First-principles data

Within r2SCAN on PBEsol geometries, randomly placed interstitial C atoms in Rh (Fm-3m) (12.0 per 100 lattice sites) is found to have an approximate Rh share of the projected DOS at the Fermi level of 100 % and an approximate C share of the projected DOS at the Fermi level of 0.0 %.
Within r2SCAN on PBEsol geometries, CuAl2 in the amorphous state (melt-quenched) (remark: a learned potential made the glass) is found to have an approximate Cu contribution to the projected density of states at the Fermi level of 57 % and an approximate Al contribution to the projected density of states at the Fermi level of 43 %.
Within r2SCAN on PBEsol geometries, aluminum atoms randomly occupying lutetium lattice sites in cubic Al3Lu (Pm-3m, no. 221) (5.8 per 100 lattice sites, or 23% of the Lu sites) is found to have an approximate Lu share of the projected DOS at the Fermi level of 57 % and an approximate Al share of the projected DOS at the Fermi level of 43 %.
Phosphorus atoms randomly occupying molybdenum lattice sites in cubic molybdenum (Im-3m, no. 229) (12.0 per 100 lattice sites) was studied in r2SCAN on PBEsol geometries, where its approximate Mo share of the projected DOS at the Fermi level equals 98 % and its approximate P share of the projected DOS at the Fermi level equals 2 %.
Within r2SCAN on PBEsol geometries, oxygen atoms randomly occupying nitrogen lattice sites in cubic hafnium mononitride (Fm-3m, no. 225) (12.0 per 100 lattice sites, or 24% of the N sites) is found to have an approximate Hf share of the projected DOS at the Fermi level of 84 %, an approximate N share of the projected DOS at the Fermi level of 12 % and an approximate O share of the projected DOS at the Fermi level of 4 %.
ZrN in the amorphous state (melt-quenched) was studied in r2SCAN on PBEsol geometries (remark: a learned potential made the glass), where its approximate Zr contribution to the projected density of states at the Fermi level equals 85 % and its approximate N contribution to the projected density of states at the Fermi level equals 15 %.
Disorder due to antisite defects in orthorhombic nickel monosilicide (Pnma, no. 62) (long-range order parameter 0.50, where 1 is ordered and 0 random) was studied in r2SCAN on PBEsol geometries (remark: the lattice partly rebuilt itself on relaxing; a cell changed shape, which a film might not allow), where its approximate Ni share of the projected DOS at the Fermi level equals 83 % and its approximate Si share of the projected DOS at the Fermi level equals 17 %.
A random distribution of silicon vacancies in orthorhombic titanium disilicide (Cmcm, no. 63) (3.0 per 100 lattice sites, or 5% of the Si sites) was studied in r2SCAN on PBEsol geometries, where its approximate Ti share of the projected DOS at the Fermi level equals 86 % and its approximate Si share of the projected DOS at the Fermi level equals 14 %.
Within DFT-PBEsol, randomly distributed H interstitials in hexagonal cobalt metal (P63/mmc, no. 194) (12.0 per 100 lattice sites, begun with parallel moments) is found to have an approximate Co share of the projected DOS at the Fermi level of 100 % and an approximate H share of the projected DOS at the Fermi level of 0.0 %.
Within r2SCAN on PBEsol geometries, disorder due to antisite defects in cubic AlMo3 (Pm-3n, no. 223) (long-range order parameter 0.75, where 1 is ordered and 0 random) is found to have an approximate Al share of the projected DOS at the Fermi level of 1 % and an approximate Mo share of the projected DOS at the Fermi level of 99 %.
Within r2SCAN on PBEsol geometries, randomly placed Si vacancies in Ta2Si (I4/mcm) (6.2 per 100 lattice sites, or 19% of the Si sites) is found to have an approximate Ta share of the projected DOS at the Fermi level of 100 % and an approximate Si share of the projected DOS at the Fermi level of 0.0 %.
Within r2SCAN on PBEsol geometries, a random distribution of scandium vacancies in cubic AlSc (Pm-3m, no. 221) (6.1 per 100 lattice sites, or 12% of the Sc sites) is found to have an approximate Sc share of the projected DOS at the Fermi level of 93 % and an approximate Al share of the projected DOS at the Fermi level of 7 %.
Aluminum atoms randomly occupying tantalum lattice sites in cubic tantalum monocarbide (Fm-3m, no. 225) (12.0 per 100 lattice sites, or 24% of the Ta sites) was studied in r2SCAN on PBEsol geometries, where its approximate Ta share of the projected DOS at the Fermi level equals 79 %, its approximate C share of the projected DOS at the Fermi level equals 20 % and its approximate Al share of the projected DOS at the Fermi level equals 1 %.
Zirconium atoms randomly occupying aluminum lattice sites in tetragonal zirconium trialuminide (I4/mmm, no. 139) (D023 structure, 5.8 per 100 lattice sites, or 8% of the Al sites) was studied in r2SCAN on PBEsol geometries, where its approximate Zr share of the projected DOS at the Fermi level equals 84 % and its approximate Al share of the projected DOS at the Fermi level equals 16 %.
Within r2SCAN on PBEsol geometries, disorder due to antisite defects in orthorhombic hafnium disilicide (Cmcm, no. 63) (long-range order parameter 0.76, where 1 is ordered and 0 random) (remark: the lattice partly rebuilt itself on relaxing) is found to have an approximate Hf share of the projected DOS at the Fermi level of 69 % and an approximate Si share of the projected DOS at the Fermi level of 31 %.
Within r2SCAN on PBEsol geometries, silicon atoms randomly occupying zirconium lattice sites in orthorhombic zirconium disilicide (Cmcm, no. 63) (2.9 per 100 lattice sites, or 9% of the Zr sites) (remark: many defects may have changed form on relaxing) is found to have an approximate Zr share of the projected DOS at the Fermi level of 63 % and an approximate Si share of the projected DOS at the Fermi level of 37 %.
Within r2SCAN on PBEsol geometries, randomly placed Hf atoms on Al sites in HfAl (Cmcm) (6.2 per 100 lattice sites, or 12% of the Al sites) is found to have an approximate Hf share of the projected DOS at the Fermi level of 95 % and an approximate Al share of the projected DOS at the Fermi level of 5 %.
amorphous RuAl (melt-quenched) was studied in r2SCAN on PBEsol geometries (remark: one sample is partly crystalline; a learned potential made the glass), where its approximate Ru contribution to the projected density of states at the Fermi level equals 97 % and its approximate Al contribution to the projected density of states at the Fermi level equals 3 %.
Silicon atoms randomly occupying molybdenum lattice sites in tetragonal dimolybdenum nitride (I41/amd, no. 141) (3.1 per 100 lattice sites, or 5% of the Mo sites) was studied in r2SCAN on PBEsol geometries (remark: the perfect host distorts too; even the perfect host changes shape in PBEsol, so it may not keep this structure), where its approximate Mo share of the projected DOS at the Fermi level equals 94 %, its approximate N share of the projected DOS at the Fermi level equals 5 % and its approximate Si share of the projected DOS at the Fermi level equals 0.0 %.
Within r2SCAN on PBEsol geometries, Ru2Si in the amorphous state (melt-quenched) (remark: a learned potential made the glass) is found to have an approximate Ru contribution to the projected density of states at the Fermi level of 98 % and an approximate Si contribution to the projected density of states at the Fermi level of 2 %.
Within r2SCAN on PBEsol geometries, aluminum atoms randomly occupying tantalum lattice sites in cubic tantalum mononitride (Fm-3m, no. 225) (5.8 per 100 lattice sites, or 12% of the Ta sites) (remark: the perfect host distorts too) is found to have an approximate Ta share of the projected DOS at the Fermi level of 86 %, an approximate N share of the projected DOS at the Fermi level of 13 % and an approximate Al share of the projected DOS at the Fermi level of 0.0 %.
Aluminum atoms randomly occupying niobium lattice sites in tetragonal niobium trialuminide (I4/mmm, no. 139) (D022 structure, 6.2 per 100 lattice sites, or 25% of the Nb sites) was studied in r2SCAN on PBEsol geometries, where its approximate Al share of the projected DOS at the Fermi level equals 28 % and its approximate Nb share of the projected DOS at the Fermi level equals 72 %.
A random distribution of molybdenum vacancies in tetragonal pentamolybdenum trisilicide (I4/mcm, no. 140) (6.2 per 100 lattice sites, or 10% of the Mo sites) was studied in r2SCAN on PBEsol geometries, where its approximate Si share of the projected DOS at the Fermi level equals 3 % and its approximate Mo share of the projected DOS at the Fermi level equals 97 %.